Q: What does r²SCAN+rVV10 give for CuAl(001) deposited on KMgF3(100) (remark: this method failed a lab check: work of separation)?
A: The work of separation is 0.734 J/m^2.

Task: estimate the r²SCAN+rVV10 result for InP(110) deposited on Ca3PN(110).
Answer: work of separation 0.877 J/m^2, shortest interatomic distance across the interface 2.19 Å and interface dipole (ID) 2.54 eV